reaction Pt(CH3)3(Cp)* + O* → Pt(CH2)(CH3)2(Cp)* + OH* on Pt(111) by rev-vdW-DF2 => r(C···H) of the scissile bond in the transition structure 1.32 Å, r(H···O) of the newly forming bond in the transition structure 1.40 Å, magnitude of the TS imaginary frequency with the slab atoms held fixed 1117 cm-1, net adsorbate charge at the transition state from Bader analysis -0.22 e, ΔE_ZPE‡ for the forward reaction -0.08 eV